Relaxed structures from a DFT study of these cases:
- bis(ethylcyclopentadienyl)ruthenium adsorbed on a full inhibitor layer of iodoethane (bound by EtI → C2H5* + I*; 1.7 per nm²) on bare TiN(100)
- the reaction [I]* + Ru(EtCp)2 → EtCp* + [I]Ru(EtCp) (Ru(EtCp)2 = bis(ethylcyclopentadienyl)ruthenium) at a full inhibitor layer of iodoethane (bound by EtI → C2H5* + I*; 1.7 per nm²) on bare TiN(100)
- bis(ethylcyclopentadienyl)ruthenium adsorbed on a full inhibitor layer of iodoethane (bound by EtI → C2H5* + I*; 1.7 per nm²), less one molecule per cell, on bare TiN(100)
- the reaction [I]* + Ru(EtCp)2 → EtCp* + [I]Ru(EtCp)* (Ru(EtCp)2 = bis(ethylcyclopentadienyl)ruthenium) at a full inhibitor layer of iodoethane (bound by EtI → C2H5* + I*; 1.7 per nm²), less one molecule per cell, on bare TiN(100)

They can include metastable forms and reference structures, such as a clean host or a free molecule. Learned potentials proposed many of the starting structures, and made any amorphous part.

A slab (C20H33I3N80RuTi80), relaxed in r2SCAN+rVV10 with the first 80 atoms held:
217
Lattice="13.3585 0 0 0 13.3585 0 0 0 27.5" pbc="T T F"
N 0 0 6
N 6.679 0 6
Ti 4.676 0.668 6
Ti 11.355 0.668 6
N 2.672 1.336 6
N 9.351 1.336 6
Ti 0.668 2.004 6
Ti 7.347 2.004 6
N 5.343 2.672 6
N 12.023 2.672 6
Ti 3.34 3.34 6
Ti 10.019 3.34 6
N 1.336 4.008 6
N 8.015 4.008 6
Ti 6.011 4.676 6
Ti 12.691 4.676 6
N 4.008 5.343 6
N 10.687 5.343 6
Ti 2.004 6.011 6
Ti 8.683 6.011 6
N 0 6.679 6
N 6.679 6.679 6
Ti 4.676 7.347 6
Ti 11.355 7.347 6
N 2.672 8.015 6
N 9.351 8.015 6
Ti 0.668 8.683 6
Ti 7.347 8.683 6
N 5.343 9.351 6
N 12.023 9.351 6
Ti 3.34 10.019 6
Ti 10.019 10.019 6
N 1.336 10.687 6
N 8.015 10.687 6
Ti 6.011 11.355 6
Ti 12.691 11.355 6
N 4.008 12.023 6
N 10.687 12.023 6
Ti 2.004 12.691 6
Ti 8.683 12.691 6
Ti 0 0 8.112
Ti 6.679 0 8.112
N 4.676 0.668 8.112
N 11.355 0.668 8.112
Ti 2.672 1.336 8.112
Ti 9.351 1.336 8.112
N 0.668 2.004 8.112
N 7.347 2.004 8.112
Ti 5.343 2.672 8.112
Ti 12.023 2.672 8.112
N 3.34 3.34 8.112
N 10.019 3.34 8.112
Ti 1.336 4.008 8.112
Ti 8.015 4.008 8.112
N 6.011 4.676 8.112
N 12.691 4.676 8.112
Ti 4.008 5.343 8.112
Ti 10.687 5.343 8.112
N 2.004 6.011 8.112
N 8.683 6.011 8.112
Ti 0 6.679 8.112
Ti 6.679 6.679 8.112
N 4.676 7.347 8.112
N 11.355 7.347 8.112
Ti 2.672 8.015 8.112
Ti 9.351 8.015 8.112
N 0.668 8.683 8.112
N 7.347 8.683 8.112
Ti 5.343 9.351 8.112
Ti 12.023 9.351 8.112
N 3.34 10.019 8.112
N 10.019 10.019 8.112
Ti 1.336 10.687 8.112
Ti 8.015 10.687 8.112
N 6.011 11.355 8.112
N 12.691 11.355 8.112
Ti 4.008 12.023 8.112
Ti 10.687 12.023 8.112
N 2.004 12.691 8.112
N 8.683 12.691 8.112
N 0.003 0.005 10.247
N 6.68 -0.001 10.25
Ti 11.331 0.648 10.235
Ti 4.664 0.657 10.235
N 2.671 1.336 10.245
Ti 0.681 2.032 10.221
Ti 7.356 1.997 10.213
N 5.339 2.678 10.246
N 12.021 2.669 10.242
Ti 3.308 3.348 10.224
Ti 10.022 3.375 10.231
N 1.333 4.013 10.241
N 8.013 4.005 10.248
Ti 6.028 4.706 10.241
Ti 12.704 4.681 10.229
N 4.009 5.344 10.248
N 10.694 5.343 10.239
Ti 1.999 6.007 10.239
Ti 8.693 6 10.229
N 13.357 6.683 10.247
Ti 11.34 7.315 10.228
Ti 4.647 7.357 10.231
N 2.67 8.01 10.236
N 9.351 8.018 10.245
Ti 7.337 8.65 10.223
Ti 0.703 8.667 10.23
N 12.029 9.34 10.25
Ti 3.341 10.005 10.231
Ti 10.027 10.041 10.223
N 1.335 10.685 10.246
N 8.007 10.685 10.246
Ti 5.986 11.368 10.234
Ti 12.675 11.359 10.213
Ti 2.03 12.682 10.233
Ti 8.704 12.693 10.232
N 9.353 1.347 10.251
N 6.676 6.68 10.27
N 5.345 9.351 10.25
N 4.006 12.017 10.269
N 10.688 12.023 10.258
Ti 5.349 2.677 12.24
Ti 12.025 2.673 12.225
Ti 4.013 5.347 12.243
Ti 9.344 8.011 12.245
Ti 12.011 9.373 12.245
Ti 1.342 10.681 12.248
Ti 8.024 10.69 12.235
Ti 13.346 13.344 12.24
Ti 6.673 0.007 12.263
Ti 2.667 1.331 12.26
Ti 9.338 1.327 12.294
N 0.655 1.998 12.327
N 7.334 2.001 12.285
N 3.344 3.343 12.339
N 10.029 3.348 12.337
Ti 8.011 4 12.269
N 12.699 4.669 12.333
N 8.697 6.005 12.333
Ti 13.352 6.682 12.255
N 4.662 7.349 12.343
N 11.351 7.359 12.34
N 0.659 8.68 12.343
N 7.353 8.707 12.308
Ti 5.346 9.352 12.257
N 3.333 10.003 12.323
N 10.01 10.003 12.334
N 12.716 11.345 12.293
N 6.026 11.351 12.35
N 1.985 12.695 12.341
N 8.68 12.685 12.348
N 4.678 0.682 12.356
N 11.359 0.685 12.358
N 6.009 4.671 12.368
N 1.999 6.005 12.357
Ti 6.683 6.682 12.411
Ti 4.01 12.035 12.425
Ti 10.697 12.021 12.394
Ti 1.342 3.993 12.533
Ti 10.679 5.345 12.521
Ti 2.671 8.019 12.571
H 4.839 3.037 14.62
H 2.703 1.923 14.706
C 1.445 3.727 14.659
C 10.917 5.411 14.653
H 12.982 6.165 14.662
C 2.597 8.116 14.684
H 10.074 1.885 14.755
H 0.972 1.618 14.941
C 8.996 1.862 14.866
H 1.489 9.989 14.912
C 8.119 3.005 14.999
H 8.413 4.052 14.97
H 11.092 4.375 14.976
H 2.195 4.451 15.01
H 3.586 8.506 14.962
C 8.206 0.677 15.092
H 0.484 4.056 15.074
H 9.95 5.716 15.075
H 2.555 7.086 15.063
H 11.747 7.377 15.065
H 0.508 8.542 15.149
H 8.586 13.026 15.102
C 1.776 2.327 15.157
C 12.016 6.324 15.179
I 6.865 7.023 15.181
I 11.14 11.762 15.172
I 3.931 11.958 15.195
C 6.863 1.091 15.344
C 6.799 2.52 15.296
H 5.772 4.382 15.275
C 1.501 8.966 15.314
C 5.542 3.325 15.427
H 6.031 0.434 15.561
H 1.959 2.272 16.236
H 12.249 6.166 16.24
H 11.636 2.394 16.377
H 1.634 9.088 16.395
C 4.804 3.135 16.747
H 3.879 3.714 16.755
Ru 8.223 1.907 16.874
H 4.556 2.086 16.918
H 12.787 3.521 17.108
C 11.979 2.821 17.323
H 10.508 4.395 17.484
H 5.436 3.479 17.566
H 12.397 2.005 17.916
H 10.448 0.558 18.128
C 10.842 3.522 18.055
C 9.658 2.649 18.336
C 9.628 1.216 18.376
C 8.315 0.799 18.745
C 8.344 3.105 18.686
H 8.034 4.139 18.731
H 7.979 13.136 18.836
C 7.521 1.968 18.942
H 11.217 3.909 19.01
H 6.48 1.983 19.224

A slab (C20H33I3N80RuTi80), relaxed in r2SCAN+rVV10 with the first 80 atoms held:
217
Lattice="13.3585 0 0 0 13.3585 0 0 0 27.5" pbc="T T F"
N 0 0 6
N 6.679 0 6
Ti 4.676 0.668 6
Ti 11.355 0.668 6
N 2.672 1.336 6
N 9.351 1.336 6
Ti 0.668 2.004 6
Ti 7.347 2.004 6
N 5.343 2.672 6
N 12.023 2.672 6
Ti 3.34 3.34 6
Ti 10.019 3.34 6
N 1.336 4.008 6
N 8.015 4.008 6
Ti 6.011 4.676 6
Ti 12.691 4.676 6
N 4.008 5.343 6
N 10.687 5.343 6
Ti 2.004 6.011 6
Ti 8.683 6.011 6
N 0 6.679 6
N 6.679 6.679 6
Ti 4.676 7.347 6
Ti 11.355 7.347 6
N 2.672 8.015 6
N 9.351 8.015 6
Ti 0.668 8.683 6
Ti 7.347 8.683 6
N 5.343 9.351 6
N 12.023 9.351 6
Ti 3.34 10.019 6
Ti 10.019 10.019 6
N 1.336 10.687 6
N 8.015 10.687 6
Ti 6.011 11.355 6
Ti 12.691 11.355 6
N 4.008 12.023 6
N 10.687 12.023 6
Ti 2.004 12.691 6
Ti 8.683 12.691 6
Ti 0 0 8.112
Ti 6.679 0 8.112
N 4.676 0.668 8.112
N 11.355 0.668 8.112
Ti 2.672 1.336 8.112
Ti 9.351 1.336 8.112
N 0.668 2.004 8.112
N 7.347 2.004 8.112
Ti 5.343 2.672 8.112
Ti 12.023 2.672 8.112
N 3.34 3.34 8.112
N 10.019 3.34 8.112
Ti 1.336 4.008 8.112
Ti 8.015 4.008 8.112
N 6.011 4.676 8.112
N 12.691 4.676 8.112
Ti 4.008 5.343 8.112
Ti 10.687 5.343 8.112
N 2.004 6.011 8.112
N 8.683 6.011 8.112
Ti 0 6.679 8.112
Ti 6.679 6.679 8.112
N 4.676 7.347 8.112
N 11.355 7.347 8.112
Ti 2.672 8.015 8.112
Ti 9.351 8.015 8.112
N 0.668 8.683 8.112
N 7.347 8.683 8.112
Ti 5.343 9.351 8.112
Ti 12.023 9.351 8.112
N 3.34 10.019 8.112
N 10.019 10.019 8.112
Ti 1.336 10.687 8.112
Ti 8.015 10.687 8.112
N 6.011 11.355 8.112
N 12.691 11.355 8.112
Ti 4.008 12.023 8.112
Ti 10.687 12.023 8.112
N 2.004 12.691 8.112
N 8.683 12.691 8.112
N 6.678 0.001 10.248
Ti 4.663 0.655 10.237
Ti 11.349 0.658 10.222
Ti 0.679 2.011 10.232
Ti 7.35 2 10.217
N 5.336 2.678 10.246
N 12.023 2.672 10.239
Ti 3.307 3.347 10.228
Ti 10.021 3.376 10.227
N 1.334 4.008 10.24
N 8.013 4.007 10.246
Ti 6.027 4.703 10.239
Ti 12.709 4.677 10.227
N 4.009 5.343 10.248
N 10.694 5.341 10.239
Ti 2.001 6.008 10.237
Ti 8.692 6.004 10.231
N -0.001 6.68 10.243
Ti 11.338 7.307 10.22
Ti 4.647 7.357 10.23
N 2.672 8.012 10.237
N 9.351 8.018 10.244
Ti 0.705 8.665 10.225
Ti 7.338 8.652 10.226
N 12.029 9.341 10.243
Ti 3.339 10.011 10.233
Ti 10.023 10.033 10.23
N 1.337 10.685 10.247
N 8.01 10.685 10.246
Ti 5.991 11.366 10.232
Ti 12.693 11.368 10.21
Ti 2.012 12.688 10.246
Ti 8.694 12.698 10.235
N 0.003 0.004 10.263
N 2.67 1.334 10.253
N 9.353 1.348 10.25
N 6.675 6.68 10.271
N 5.344 9.352 10.25
N 4.002 12.018 10.271
N 10.689 12.023 10.252
Ti 5.346 2.677 12.246
Ti 12.027 2.672 12.224
Ti 4.012 5.349 12.244
Ti 13.356 6.678 12.249
Ti 9.344 8.016 12.243
Ti 12.012 9.358 12.223
Ti 8.029 10.693 12.236
Ti 6.679 0.004 12.26
N 4.679 0.683 12.345
N 11.335 0.699 12.287
Ti 2.657 1.327 12.273
Ti 9.338 1.331 12.291
N 0.653 1.999 12.34
N 7.338 2.001 12.304
N 3.345 3.344 12.341
N 10.031 3.355 12.328
Ti 8.016 4.002 12.263
N 12.702 4.67 12.33
N 8.698 6.008 12.337
N 4.66 7.351 12.341
N 11.354 7.357 12.33
N 0.655 8.674 12.332
N 7.354 8.704 12.327
Ti 5.347 9.352 12.256
N 3.337 10.008 12.327
Ti 1.337 10.68 12.255
N 12.701 11.315 12.27
N 6.029 11.35 12.341
Ti 10.713 12.035 12.303
N 6.008 4.669 12.354
N 2.001 6.007 12.357
Ti 6.681 6.679 12.414
N 10.024 10.015 12.388
Ti 4.013 12.034 12.428
N 1.986 12.689 12.355
N 8.685 12.688 12.365
Ti 13.334 13.334 12.353
Ti 1.344 3.995 12.539
Ti 10.683 5.346 12.517
Ti 2.67 8.02 12.559
H 5.03 2.435 14.615
C 10.949 5.437 14.649
H 13.018 6.181 14.641
H 2.805 2.028 14.707
C 1.465 3.765 14.661
C 2.553 8.188 14.67
H 10.373 2.068 14.815
H 1.59 10.155 14.775
H 1.09 1.64 14.948
C 9.307 1.923 14.922
H 5.807 4.012 14.946
H 8.458 4.022 14.932
C 8.296 2.95 15.007
H 11.136 4.404 14.977
H 2.175 4.531 15.008
H 11.79 7.407 15.023
H 3.564 8.5 14.967
H 0.486 4.045 15.07
H 9.987 5.736 15.088
H 2.408 7.18 15.084
H 0.498 8.793 15.074
I 12.35 12.77 15.081
C 8.667 0.659 15.179
C 1.861 2.383 15.159
C 12.052 6.355 15.156
I 6.756 6.851 15.198
C 1.518 9.153 15.23
I 4.054 12.044 15.196
H 9.166 13.062 15.212
C 7.04 2.319 15.29
C 5.7 2.987 15.309
C 7.276 0.909 15.39
H 6.519 0.165 15.603
H 2.046 2.337 16.239
H 12.288 6.215 16.219
H 1.644 9.339 16.303
H 11.897 2.575 16.557
H 4.041 3.521 16.592
C 5.003 3.012 16.665
Ru 8.471 1.94 16.922
H 4.835 2.001 17.041
H 12.94 3.819 17.258
H 5.628 3.552 17.376
C 12.162 3.089 17.484
H 10.598 4.578 17.466
C 10.952 3.767 18.111
H 12.596 2.343 18.153
H 10.716 0.798 18.367
C 9.806 2.846 18.395
C 9.848 1.419 18.524
H 8.097 4.268 18.637
C 8.458 3.25 18.661
C 8.543 0.955 18.865
C 7.682 2.09 18.952
H 8.256 13.286 19.025
H 11.252 4.239 19.055
H 6.632 2.069 19.195

A slab (C20H33I3N80RuTi80), relaxed in r2SCAN+rVV10 with the first 80 atoms held:
217
Lattice="13.3585 0 0 0 13.3585 0 0 0 27.5" pbc="T T F"
N 0 0 6
N 6.679 0 6
Ti 4.676 0.668 6
Ti 11.355 0.668 6
N 2.672 1.336 6
N 9.351 1.336 6
Ti 0.668 2.004 6
Ti 7.347 2.004 6
N 5.343 2.672 6
N 12.023 2.672 6
Ti 3.34 3.34 6
Ti 10.019 3.34 6
N 1.336 4.008 6
N 8.015 4.008 6
Ti 6.011 4.676 6
Ti 12.691 4.676 6
N 4.008 5.343 6
N 10.687 5.343 6
Ti 2.004 6.011 6
Ti 8.683 6.011 6
N 0 6.679 6
N 6.679 6.679 6
Ti 4.676 7.347 6
Ti 11.355 7.347 6
N 2.672 8.015 6
N 9.351 8.015 6
Ti 0.668 8.683 6
Ti 7.347 8.683 6
N 5.343 9.351 6
N 12.023 9.351 6
Ti 3.34 10.019 6
Ti 10.019 10.019 6
N 1.336 10.687 6
N 8.015 10.687 6
Ti 6.011 11.355 6
Ti 12.691 11.355 6
N 4.008 12.023 6
N 10.687 12.023 6
Ti 2.004 12.691 6
Ti 8.683 12.691 6
Ti 0 0 8.112
Ti 6.679 0 8.112
N 4.676 0.668 8.112
N 11.355 0.668 8.112
Ti 2.672 1.336 8.112
Ti 9.351 1.336 8.112
N 0.668 2.004 8.112
N 7.347 2.004 8.112
Ti 5.343 2.672 8.112
Ti 12.023 2.672 8.112
N 3.34 3.34 8.112
N 10.019 3.34 8.112
Ti 1.336 4.008 8.112
Ti 8.015 4.008 8.112
N 6.011 4.676 8.112
N 12.691 4.676 8.112
Ti 4.008 5.343 8.112
Ti 10.687 5.343 8.112
N 2.004 6.011 8.112
N 8.683 6.011 8.112
Ti 0 6.679 8.112
Ti 6.679 6.679 8.112
N 4.676 7.347 8.112
N 11.355 7.347 8.112
Ti 2.672 8.015 8.112
Ti 9.351 8.015 8.112
N 0.668 8.683 8.112
N 7.347 8.683 8.112
Ti 5.343 9.351 8.112
Ti 12.023 9.351 8.112
N 3.34 10.019 8.112
N 10.019 10.019 8.112
Ti 1.336 10.687 8.112
Ti 8.015 10.687 8.112
N 6.011 11.355 8.112
N 12.691 11.355 8.112
Ti 4.008 12.023 8.112
Ti 10.687 12.023 8.112
N 2.004 12.691 8.112
N 8.683 12.691 8.112
N 0.004 0.005 10.245
Ti 4.67 0.664 10.228
Ti 11.332 0.655 10.241
N 2.672 1.337 10.243
Ti 0.682 2.038 10.214
Ti 7.356 1.998 10.242
N 12.022 2.669 10.239
Ti 3.316 3.346 10.232
Ti 10.025 3.367 10.231
N 1.334 4.016 10.24
Ti 6.024 4.701 10.232
Ti 12.7 4.683 10.233
N 4.006 5.344 10.246
N 10.694 5.345 10.24
Ti 1.995 6.01 10.241
Ti 8.696 5.999 10.226
Ti 11.348 7.327 10.236
Ti 4.648 7.355 10.229
N 2.666 8.011 10.236
N 9.349 8.013 10.241
Ti 7.333 8.648 10.224
Ti 0.689 8.672 10.239
N 5.343 9.351 10.248
Ti 3.337 10.003 10.23
Ti 10.031 10.026 10.207
N 1.337 10.685 10.247
N 8.006 10.683 10.241
Ti 12.682 11.346 10.21
Ti 5.981 11.368 10.227
Ti 2.033 12.682 10.233
Ti 8.698 12.697 10.234
N 6.681 0.001 10.25
N 9.353 1.344 10.263
N 5.343 2.677 10.25
N 8.016 4.004 10.25
N 6.676 6.677 10.268
N 13.357 6.683 10.251
N 12.028 9.341 10.26
N 4.006 12.018 10.266
N 10.687 12.021 10.252
Ti 2.664 1.335 12.25
Ti 12.026 2.67 12.223
Ti 4.007 5.347 12.241
Ti 9.342 8.01 12.237
Ti 8.016 10.686 12.225
Ti 13.354 13.348 12.227
N 4.678 0.681 12.323
Ti 9.347 1.315 12.32
N 0.658 1.997 12.322
Ti 5.353 2.673 12.271
N 3.339 3.344 12.346
N 10.031 3.353 12.338
Ti 8.022 4.003 12.258
N 6.01 4.672 12.322
N 12.698 4.668 12.327
N 8.699 6.005 12.334
Ti 13.349 6.691 12.267
N 4.661 7.349 12.332
N 11.345 7.363 12.337
N 7.348 8.695 12.34
Ti 5.345 9.352 12.252
Ti 12 9.39 12.322
N 3.338 10.013 12.328
N 9.982 9.998 12.258
Ti 1.341 10.68 12.254
N 6.026 11.347 12.331
N 12.724 11.368 12.271
Ti 10.701 11.998 12.325
Ti 6.678 13.357 12.259
N 11.367 0.666 12.39
N 7.347 2.002 12.366
N 1.999 6.008 12.365
Ti 6.679 6.679 12.414
N 0.659 8.684 12.354
Ti 4.011 12.039 12.416
N 1.991 12.697 12.353
N 8.68 12.671 12.361
Ti 1.339 3.994 12.538
Ti 10.685 5.348 12.53
Ti 2.674 8.016 12.564
H 5.579 3.679 14.424
H 4.903 1.983 14.566
H 13.078 6.174 14.58
H 2.536 1.851 14.679
C 1.377 3.73 14.668
C 10.991 5.474 14.652
C 2.664 8.162 14.675
H 10.59 2.213 14.784
H 1.705 10.125 14.807
H 3.687 8.461 14.942
C 9.569 1.957 15.021
H 2.132 4.445 15.025
H 11.146 4.449 15.016
H 11.881 7.433 14.983
I 11.309 10.691 15.037
H 9.582 13.059 14.984
C 9.039 0.619 15.144
H 0.825 1.654 15.05
C 5.12 2.93 15.082
H 0.42 4.077 15.076
H 10.042 5.818 15.088
C 12.126 6.378 15.115
H 2.526 7.151 15.082
C 1.677 2.327 15.184
I 6.686 6.673 15.188
H 0.627 8.77 15.153
I 4.166 12.133 15.191
C 1.651 9.126 15.272
C 8.534 2.88 15.409
H 4.166 3.341 15.412
H 8.623 3.958 15.456
C 7.687 0.732 15.6
C 7.378 2.12 15.783
H 7.012 13.27 15.804
H 1.94 2.299 16.248
C 6.067 2.663 16.247
H 12.393 6.239 16.17
H 1.819 9.313 16.339
H 6.232 3.595 16.792
H 5.606 1.949 16.934
Ru 9.037 1.592 17.086
H 8.6 11.636 17.209
H 10.98 12.081 17.897
H 11.764 1.275 18.082
H 9.282 10.295 18.129
C 8.979 11.34 18.19
C 10.746 1.393 18.425
H 10.509 3.618 18.574
C 10.154 12.218 18.6
C 9.836 0.319 18.685
C 10.085 2.631 18.684
H 8.156 11.409 18.904
C 8.602 0.912 19.107
C 8.753 2.332 19.107
H 7.704 0.376 19.371
H 7.995 3.052 19.376
H 10.527 11.893 19.579

A slab (C6H15I3N80Ti80), relaxed in r2SCAN+rVV10 with the first 80 atoms held:
184
Lattice="13.3585 0 0 0 13.3585 0 0 0 25" pbc="T T F"
N 0 0 6
N 6.679 0 6
Ti 4.676 0.668 6
Ti 11.355 0.668 6
N 2.672 1.336 6
N 9.351 1.336 6
Ti 0.668 2.004 6
Ti 7.347 2.004 6
N 5.343 2.672 6
N 12.023 2.672 6
Ti 3.34 3.34 6
Ti 10.019 3.34 6
N 1.336 4.008 6
N 8.015 4.008 6
Ti 6.011 4.676 6
Ti 12.691 4.676 6
N 4.008 5.343 6
N 10.687 5.343 6
Ti 2.004 6.011 6
Ti 8.683 6.011 6
N 0 6.679 6
N 6.679 6.679 6
Ti 4.676 7.347 6
Ti 11.355 7.347 6
N 2.672 8.015 6
N 9.351 8.015 6
Ti 0.668 8.683 6
Ti 7.347 8.683 6
N 5.343 9.351 6
N 12.023 9.351 6
Ti 3.34 10.019 6
Ti 10.019 10.019 6
N 1.336 10.687 6
N 8.015 10.687 6
Ti 6.011 11.355 6
Ti 12.691 11.355 6
N 4.008 12.023 6
N 10.687 12.023 6
Ti 2.004 12.691 6
Ti 8.683 12.691 6
Ti 0 0 8.112
Ti 6.679 0 8.112
N 4.676 0.668 8.112
N 11.355 0.668 8.112
Ti 2.672 1.336 8.112
Ti 9.351 1.336 8.112
N 0.668 2.004 8.112
N 7.347 2.004 8.112
Ti 5.343 2.672 8.112
Ti 12.023 2.672 8.112
N 3.34 3.34 8.112
N 10.019 3.34 8.112
Ti 1.336 4.008 8.112
Ti 8.015 4.008 8.112
N 6.011 4.676 8.112
N 12.691 4.676 8.112
Ti 4.008 5.343 8.112
Ti 10.687 5.343 8.112
N 2.004 6.011 8.112
N 8.683 6.011 8.112
Ti 0 6.679 8.112
Ti 6.679 6.679 8.112
N 4.676 7.347 8.112
N 11.355 7.347 8.112
Ti 2.672 8.015 8.112
Ti 9.351 8.015 8.112
N 0.668 8.683 8.112
N 7.347 8.683 8.112
Ti 5.343 9.351 8.112
Ti 12.023 9.351 8.112
N 3.34 10.019 8.112
N 10.019 10.019 8.112
Ti 1.336 10.687 8.112
Ti 8.015 10.687 8.112
N 6.011 11.355 8.112
N 12.691 11.355 8.112
Ti 4.008 12.023 8.112
Ti 10.687 12.023 8.112
N 2.004 12.691 8.112
N 8.683 12.691 8.112
N 0.005 0.008 10.249
N 6.681 -0.001 10.244
Ti 4.659 0.651 10.222
Ti 11.341 0.651 10.225
N 2.667 1.338 10.246
N 9.352 1.346 10.246
Ti 0.674 2.036 10.229
Ti 7.35 1.998 10.228
N 5.339 2.676 10.244
N 12.022 2.671 10.246
Ti 3.309 3.346 10.223
Ti 10.035 3.383 10.224
N 1.334 4.013 10.24
N 8.015 4.006 10.244
Ti 6.024 4.711 10.222
Ti 12.704 4.681 10.237
N 4.008 5.345 10.244
N 10.696 5.343 10.244
Ti 1.998 6.006 10.235
Ti 8.694 6.005 10.226
N 0 6.684 10.249
Ti 11.343 7.312 10.234
Ti 4.65 7.359 10.228
N 2.67 8.011 10.238
N 9.354 8.019 10.249
Ti 0.703 8.671 10.225
Ti 7.34 8.651 10.232
Ti 3.342 10.011 10.229
Ti 10.026 10.041 10.222
N 1.332 10.689 10.247
N 8.007 10.679 10.247
Ti 5.988 11.366 10.229
Ti 12.668 11.362 10.223
Ti 2.027 12.687 10.229
Ti 8.703 12.679 10.221
N 6.677 6.683 10.269
N 12.027 9.34 10.25
N 5.347 9.351 10.252
N 4.005 12.016 10.265
N 10.686 12.023 10.257
Ti 9.345 1.326 12.242
Ti 5.354 2.669 12.226
Ti 8.007 4.012 12.243
Ti 4.017 5.345 12.24
Ti 9.347 8.009 12.247
Ti 12.012 9.373 12.241
Ti 1.343 10.692 12.242
Ti 8.027 10.689 12.242
Ti 13.345 13.348 12.242
Ti 6.67 13.356 12.243
N 4.678 0.683 12.337
N 11.355 0.689 12.331
Ti 2.666 1.335 12.262
N 0.658 2.003 12.345
Ti 12.022 2.677 12.254
N 3.355 3.342 12.331
N 10.009 3.333 12.326
N 6.005 4.659 12.328
N 12.706 4.677 12.34
N 2.006 6.003 12.328
N 8.698 6.006 12.329
Ti 0.003 6.687 12.261
N 4.662 7.354 12.333
N 0.662 8.696 12.333
N 7.353 8.697 12.347
Ti 5.348 9.354 12.259
N 3.334 10.004 12.328
N 10.014 10.006 12.336
N 6.027 11.351 12.333
N 12.706 11.351 12.333
N 1.986 12.698 12.34
N 8.666 12.696 12.332
N 7.346 2.005 12.384
Ti 6.678 6.683 12.429
N 11.357 7.353 12.38
Ti 4.009 12.034 12.43
Ti 10.687 12.03 12.416
Ti 1.347 4 12.54
Ti 10.682 5.341 12.54
Ti 2.673 8.024 12.544
H 12.037 3.21 14.597
C 10.834 5.05 14.649
H 0.648 6.563 14.605
C 2.421 7.853 14.644
H 2.818 2.001 14.662
C 1.576 3.813 14.658
H 2.36 4.531 14.936
H 1.106 1.715 15.038
H 10.325 2.958 14.996
H 11.603 5.759 14.985
H 3.175 7.122 14.963
H 0.313 8.265 15.016
C 11.164 3.644 15.128
H 0.656 4.171 15.135
H 9.887 5.39 15.089
C 1.037 7.455 15.136
H 2.725 8.814 15.081
C 1.929 2.423 15.169
I 6.662 6.597 15.169
I 4.022 11.977 15.167
I 10.737 12.067 15.164
H 2.198 2.404 16.231
H 11.453 3.598 16.183
H 1.019 7.162 16.191
